Computed values

formula & symmetry & system & observed & theory & remark & result \\
\hline
Na$_{2}$Ta$_{2}$Se$_{3}$S & P3m1 & - & - & DFT-r2SCAN & without LO-TO splitting & highest optical phonon frequency at Γ 365 1/cm \\
rock-salt InSb & Fm-3m & at 1 GPa & InSb (zincblende, F-43m) at ambient pressure: bulk modulus = 47 GPa & DFT-PBEsol & - & bulk elastic modulus 62 GPa \\
C$_{12}$H$_{8}$N$_{2}$Te$_{4}$ & P-1 & (001) plane strained biaxially by +1% & - & HSE06+D3(BJ) & - & volume 13 Å³/atom \\
Li3UO4 & I4/mmm & - & - & DFT-PBEsol & - & magnetic moment 0.1 μ_B/atom \\
TiCo$_{6}$Pt$_{5}$ & Cmmm & - & - & rVV10 & - & magnetic moment 0.8 μ_B/atom \\
BaSrZrS$_{4}$ & I4mm & - & - & DFT-HSE06 & - & volume 27 Å³/atom \\
Sr$_{2}$CN$_{2}$F$_{2}$ & P-3m1 & - & - & rSCAN & - & volume 17 Å³/atom \\
Sr$_{2}$YO$_{3}$ & P-3m1 & P-3m1 ordered phase, 17% dissimilar pairs & - & DFT-PBEsol & - & volume 15 Å³/atom \\
Co$_{7}$Cu & Fm-3m & - & - & DFT-PBEsol & - & bulk elastic modulus 239 GPa \\
Hg$_{2}$Mg$_{4}$S$_{2}$Te$_{3}$Se & Cm & - & - & DFT-r2SCAN & - & m$_{e}$* 0.11 m₀ \\
carbon tet (CCl$_{4}$) & Cmc2$_{1}$ & - & - & optB88-vdW & - & volume 22 Å³/atom \\
CsHgCl$_{3}$ & Pm-3m & at the lattice parameters of CsPbCl$_{3}$ & - & DFT-PBEsol & - & N(E) within ~0.2 eV of E$_{F}$ 0.178 states/eV per atom; G$_{VRH}$ 6.17 GPa; modulus of elasticity (Hill average) 15.54 GPa; second-order elastic constant C$_{11}$ 16.72 GPa; second-order elastic constant C$_{12}$ 7.82 GPa; polycrystalline Poisson's ratio ν (Hill average) 0.260 \\
La3FeAl2O9 & Cmmm & +1.6% uniaxial strain along [010] & - & DFT-r2SCAN & - & magnetic moment 0.3 μ_B/atom \\
Au$_{3}$InBi & P3m1 & (0001) plane strained biaxially by +2% & - & DFT-PBEsol & - & volume 23 Å³/atom \\
Zn2GeSnAs4 & I-42m & - & - & DFT-PBEsol & - & E$_{f}$ -0.1 eV/atom \\
La$_{2}$YCu$_{3}$O$_{6}$ & C2/m & - & - & DFT-r2SCAN & - & computed smallest valence-to-conduction band gap at the same k-point 2.850 eV \\